DFT results

According to HSE, As$_2$Sb$_2$Se$_3$Te$_3$ [Pm] has a calculated energy band gap of 0.00 eV.
At the HSE level, GeLa$_4$P$_2$Se [Imma] shows a calculated energy band gap of 0.00 eV.
According to GGA-PBEsol, AuSbTe [C2/m] has a calculated energy band gap of 0.00 eV.
At the HSE level, NNiV$_3$ [Pm$\bar{3}$m] (at the lattice parameters of V$_3$PtN) shows a calculated energy band gap of 0.00 eV.